CaCu in P63/mmc was studied in PBEsol, where its phonon contribution to the resistivity at T = 300 K along the best-conducting axis equals 9.12 micro-ohm cm, its maximum-to-minimum directional resistivity ratio equals 1.16, its phonon-limited electrical resistivity at 77 K from the Ziman formula equals 1.79 micro-ohm cm, its temperature coefficient of resistivity (TCR) due to electron-phonon scattering at 300 K equals 0.35 % per K, its electron momentum relaxation time at 300 K (Drude model) equals 25.0 fs and its plasma frequency (PBEsol) equals 4.53 eV.
Within r²SCAN, CaMnAsH in R-3m is found to have a net spin moment of 0.0 μB/atom.
Within r2SCAN+U, LiNbO3-type LiUO3 is found to have a net spin moment of 0.0 μB/atom.
Within r²SCAN, BaC4O4 in I-4m2 is found to have a high-frequency dielectric constant ε∞ (r2SCAN) of 2.76.
Within HSE06, NaAuF4 in I4/mcm is found to have a theoretical minimum direct band gap of 4.24 eV and a theoretical Eg^SOC of 4.22 eV.
Within r2SCAN+D4, LaBiOSe2 in P4/nmm is found to have a ΔEf of -1.9 eV atom⁻¹.
Experimentally, KIO3 (P1) has an optical gap of 4.02 eV (single crystal, 298 K, optical absorption edge). Within r²SCAN, KIO3 in Cm is found to have a theoretical minimum direct band gap of 3.36 eV.
RaPdHg in P-62m was studied in linear response in PBEsol, where its EPC constant λ equals 0.42.
Within r2SCAN+U, LiVPO4 in P4122 is found to have a ΔEf of -2.5 eV atom⁻¹.
Within r²SCAN, Sn3SeS2 in P213 is found to have a volume of 28 A^3/atom.
Within r2SCAN+rVV10, TlNbOF4 in C2 is found to have a volume of 16 A^3/atom.
Ba2InO3Br in P4/nmm was studied in G0W0 with spin-orbit coupling, where its theoretical E_gap equals 3.8 eV.